compound	space group	system	method	remark	result
lone Au ad-atom on Rh(100)	-	-	r2SCAN+rVV10	this method missed its lab check on metal adatoms; the program warned about an electronic state	E<sub>ads</sub> (vs. isolated atom, negative = bound) -3.958 eV
wurtzite ZnO with Si on 2.08% of the cation sites and compensating vacancies on 2.08% of the cation sites	-	stress-free, one quasi-random Zn46SiO48 cell, uniform polarization reversal through the layered hexagonal structure	r2SCAN+rVV10	this method missed its lab check; real films switch at far lower fields	intrinsic coercive field from max. dE/dP along the path, forward switching 17.3 MV/cm; intrinsic E<sub>c</sub> from the steepest slope of the path (backward) 17.3 MV/cm
clean (100) surface of MgO	-	intact adsorbed Si(OEt)4, adsorbed at an areal density of 0.71/nm²	r2SCAN on r2SCAN+rVV10 geometries	-	vacuum-level shift upon adsorption (vs. the adsorbate-free surface) -0.35 eV
In_i in amorphous Ta<sub>3</sub>N<sub>5</sub>	-	q = +3, E<sub>F</sub> = E<sub>g</sub>/2 above the VBM, average of the lowest-energy sites of all cells	PBEsol on r2SCAN geometries	not checked against measurements; a learned potential made the glass	insertion energy relative to bulk In -1.31 eV; solution energy referenced to the isolated In atom -4.04 eV
bare Cu2O(111)	-	reaction AlMe3 → AlMe2* + Me* (dissociative adsorption), cell area 1.24 nm²	r2SCAN+rVV10	the reference surface relaxed to a lower form; the saddle covers only part of the step	TS bond length of the new Al-O bond 3.81 Å; TS bond length of the new C-Cu bond 1.94 Å; TS bond length of the scissile Al-C bond 2.43 Å
gas-phase dissociation PtCl2(PMe3) → PtCl(PMe3) + Cl	-	-	PBE0-D3(BJ)//ωB97X-D3(BJ)	not checked against measurements; includes a large, rough spin-orbit shift	bond dissociation energy (BDE) at 0 K 3.47 eV
the reaction BH3* → BH2* + H* on Mo(321) precovered with 6.3 I per nm²	-	1.11 nm² cell	rev-vdW-DF2	this method missed its lab check on clean surfaces' barriers	barrier height from the adsorbed reactant to the transition state 0.16 eV; reverse activation barrier from the separately adsorbed products 0.72 eV; difference in gas-referenced transition-state energy between the covered and clean surfaces (covered − clean) 0.79 eV
ligand redistribution InCl<sub>3</sub>(g) + GeH<sub>4</sub>(g) → InHCl<sub>2</sub>(g) + GeH<sub>3</sub>Cl(g)	-	-	transition-state theory with Eckart tunneling on ωB97M-V//ωB97X-D3(BJ)	not checked against measurements	decadic logarithm of the reaction rate constant in cm³ per molecule per second at 100 °C in the high-pressure limit -24.7; decadic logarithm of the reaction rate constant in cm³ per molecule per second at 200 °C in the high-pressure limit -22.1; decadic logarithm of the reaction rate constant in cm³ per molecule per second at 300 °C in the high-pressure limit -20.4; decadic logarithm of the reaction rate constant in cm³ per molecule per second at 400 °C in the high-pressure limit -19.2
the aqueous cleavage of the Si-Si bond of SiH(SiH3)2-SiH3 (a cluster model of silicon) by water	-	6 further explicit waters, in pure water, associative path	r2SCAN-D4/SMD//B3LYP-D4	this method missed its lab check; in ωB97M-V/SMD it lies below a neighboring minimum, so is no barrier from that side	Gibbs free energy of the first transition state (Si-O bond formation and 2 H transfers) relative to the separated reactants at 25 °C 95.7 kJ mol⁻¹
amorphous Si3N4 with 4.3 F and 4.3 NH per nm²	-	surface Si atom (bonded to 4 N, and to N of the adsorbate; 1.5 Å below the adsorbate-free surface's top heavy atom) beside intact adsorbed NH3, coverage 0.86 per nm²	r2SCAN ΔSCF on r2SCAN+rVV10 geometries	its lab check passed, but had no case like this; one small patch, and a learned potential made the glass; the surface is metastable, as it has a lower form	Si 2p3/2 binding energy (referenced to the vacuum level of the adsorbate-free surface, calibrated to one measured line) 107.16 eV; silicon 2p3/2 core-electron binding energy shift (ΔCEBE) from the same level in the substrate 0.15 eV; initial-state component of the Si 2p3/2 binding energy shift with respect to the substrate line 0.09 eV; Si 2p3/2 XPS shift due to final-state effects, measured from the substrate's own peak 0.06 eV
oxidation by aqueous H<sub>2</sub>O<sub>2</sub> plus NH<sub>3</sub> of the Si-Si back bond of Si(OH)-Si at a corner of an H-capped Si10 cluster ((111) model)	-	3 additional explicit water molecules, 1 M preassociated etchant, stepwise oxidation	PBE0-D3(BJ)/SMD//B3LYP-D4	this method missed its lab check; the change with temperature is unreliable; rough, as its top isn't a saddle	decadic logarithm of the Eyring–Polanyi rate per bond in s⁻¹ at 80 °C with the pre-formed etchant complex at 1 mol dm⁻³ 1.2
bare wurtzite ZnO(10-10)	-	N atom (in C6H18N3Zr; bonded to 2 C and Zr, and to Zn of the surface; one of 2 alike) of the adsorbed product of the step Zr(NMe2)4 → Zr(NMe2)3* + NMe2*, coverage 0.75 per nm²	r2SCAN ΔSCF on r2SCAN+rVV10 geometries	its lab check passed, but had no case like this; the product may have lower forms	N 1s binding energy (referenced to the vacuum level of the adsorbate-free surface, calibrated to one measured line) 403.73 eV
alpha-CaF<sub>2</sub>	-	interstitial H paired with a Ca-site vacancy, charge -1, C2v symmetry, local vibrational mode: the 4th highest of 4, mostly of atoms other than the defect's H	r2SCAN	-	fraction of the mode's kinetic energy on one F atom 1.16 Å from the defect H atom 0.50; fraction of the mode's kinetic energy on one F atom 1.15 Å from the defect H atom 0.48
CuI (bulk)	F-43m	etch reaction CuI(s) + 2 pyridine(g) → CuI(py)2(g) (py = pyridine)	r2SCAN+rVV10	-	overall reaction energy, normalised to the number of atoms removed 0.01 eV
AlH(C<sub>2</sub>H<sub>5</sub>)<sub>2</sub> + H<sub>2</sub> → AlH<sub>2</sub>(C<sub>2</sub>H<sub>5</sub>) + C<sub>2</sub>H<sub>6</sub> (gas-phase protonolysis)	-	-	CCSD(T)//ωB97X-D3(BJ)	-	298 K reaction enthalpy -22.1 kJ mol⁻¹
non-crystalline InGaZnO<sub>4</sub> formed by cooling at 3 kelvin per picosecond	-	O atom (neighbours Ga at 1.82 Å (which has 4 O), Zn at 1.98 Å (4 O), Zn at 2.02 Å (5 O), Zn at 2.11 Å (5 O)), no defects, quench #6, broadening = 1 eV, energy calibrated to expt. ZnO peak	LAK with a full core hole on r2SCAN geometries	not checked against measurements; a learned potential made the glass	maximum cross-section σ<sub>max</sub> of the 1st of 3 O K-edge absorption peaks 0.84 Mb; peak absorption cross section at the oxygen K edge (2nd peak out of 3) 0.98 Mb; O K-edge XAS peak height (absolute cross section, 3rd of 3 peaks) 0.57 Mb
reaction Co(tmeda)Cl2* → Co(CH3N(CH2)CH2CH2N(CH3)CH3)Cl2* + H* on Co/Si-terminated CoSi(100) precovered with 2.6 N(CH3)2 per nm²	-	1.56 nm² cell, tmeda: tetramethylethylenediamine	harmonic transition-state theory on optB88-vdW//rev-vdW-DF2	the same calculation in rev-vdW-DF2 missed its lab check on clean surfaces' barriers; an adsorbed state may be short-lived; the barrier may be far too high, as the path may not begin at the reactant's lowest pose; may be too fast, as any rise to the separated fragments isn't counted	200 °C forward rate constant, log10(k/s⁻¹) -2.8; 300 °C forward rate constant, log10(k/s⁻¹) 0.0; 400 °C forward rate constant, log10(k/s⁻¹) 2.0
O diffusion along the Σ5(210)[001] STGB in fcc Au	-	-	RPBE	the same calculation in r2SCAN missed its lab check	energy difference between substitutional O and the most stable state of O there 0.06 eV; ΔE(O_i) relative to the most stable O state there 0.00 eV
wurtzite AlN	P63mc	Ga on Al's site next to interstitial N, charge +2, spin 1/2, about C1 symmetry, nucleus: N with 4 Al at 1.85 to 1.91 Å, 2.85 Å from the atom with the most spin	r2SCAN on HSE06 geometries	in a test radical the isotropic part was over 25% off the all-electron value	¹⁴N isotropic hyperfine coupling constant 5.18 MHz; dipolar hyperfine coupling T of ¹⁴N (A∥ = A<sub>iso</sub> + 2T) 1.61 MHz
4H-SiC (11-20), clean	-	surface Si atom (bonded to 3 C, and to S of the adsorbate; 0.1 Å above the adsorbate-free surface's top heavy atom) beside reacted EtSH (split into C2H5S (on Si) and H (on C)), adsorbed at an areal density of 0.93/nm²	r2SCAN ΔSCF on r2SCAN+rVV10 geometries	its lab check passed, but had no case like this; other products may be lower	Si 2p3/2 binding energy (referenced to the vacuum level of the adsorbate-free surface, calibrated to one measured line) 105.45 eV; silicon 2p3/2 core-electron binding energy shift (ΔCEBE) from the same level in the substrate -0.09 eV; initial-state component of the Si 2p3/2 binding energy shift with respect to the substrate line -0.23 eV; Si 2p3/2 XPS shift due to final-state effects, measured from the substrate's own peak 0.14 eV
wet step in which aqueous OH⁻ breaks the Sn-O bond of Sn(CH<sub>3</sub>)<sub>2</sub>(OH)-OSn(OH)<sub>2</sub>CH<sub>3</sub> (tin-oxo resist cluster model)	-	hydrolysis in 1 M etchant with 3 extra explicit solvent waters	ωB97M-V/SMD//B3LYP-D4	this method missed its lab check; includes the metal's uptake of water; the metal may hold too few waters; forms with a further bridge, which can be much lower, were left out	Gibbs free energy of association of the separated reactants into the reactant complex at 25 °C -33.2 kJ mol⁻¹; free energy of the product complex with respect to the isolated reactants at 25 °C -23.7 kJ mol⁻¹
(2×2)-O_hcp/Ru(0001) at θ_O = 0.25	-	C atom (bonded to 3 H and C) of intact adsorbed HNEtMe, adsorbed at an areal density of 0.99/nm²	r2SCAN on r2SCAN+rVV10 geometries	the hole is probably overscreened in this small cell	net Bader charge of the core-ionized carbon atom, core-hole charge included -1.10 e; adsorbate's uptake of Bader electrons in response to core ionisation (overstates the charge transfer) 0.30
hydroxylated monoclinic HfO2(-111), with 2.3 terminal OH and 2.3 bridging OH per nm²	-	surface Hf atom (bonded to 6 O, and to O of the adsorbate; 1.6 Å below the adsorbate-free surface's top heavy atom) beside the adsorbed product of the step O-Sn(NMe2)3* + H2O → O-Sn(NMe2)2(OH)* + HNMe2 (earlier: Sn(NMe2)4 binds at O-H and loses NMe2 as HNMe2), coverage 0.76 per nm²	HSE06 ΔSCF on r2SCAN+rVV10 geometries	its lab check passed, but had no case like this; its calibration, in a metal, may not carry over; the product may have lower forms; less sure for a transition metal in a compound	Hf 4f7/2 binding energy (referenced to the vacuum level of the adsorbate-free surface, calibrated to one measured line) 21.52 eV
Si-I	-	interstitial vanadium paired with substitutional Au, charge +1, spin 1/2, about C2v symmetry, nucleus: Si with 3 Si at 2.35 to 2.39 Å, 1 V at 2.43 Å and 1 Au at 2.46 Å, 2.43 Å from the atom with the most spin, mean of 2 alike	r2SCAN on HSE06 geometries	the ground state is unsure; may be spin-contaminated; the isotropic part lacks core polarization	Fermi-contact hyperfine coupling a for silicon-29 79.2 MHz; ²⁹Si dipolar hyperfine coupling T (A∥ = a<sub>iso</sub> + 2T) 13.5 MHz